Calculated properties

At the r2SCAN+rVV10 level, PH3 on α-SiO2(0001) (quartz) with 9.7 F/nm² (adsorbed without dissociation, 0.70/nm²) shows a min. nonbonded d(P···F), P in adsorbate, F in surface of 3.19 Å and a largest Δr(P–H) upon adsorption of -0.002 Å.